First-principles data

We ran MGGAC on PS2 [C2/m] (on the lattice of AsS2) and found that its m_e* is 0.74 m_e.